Simulation summary

Within DFT (PBEsol), MgSe₃Zn₂ (Pmm2, orthorhombic) is found to have a hole effective mass (harmonic mean over directions) of 0.292 m_e.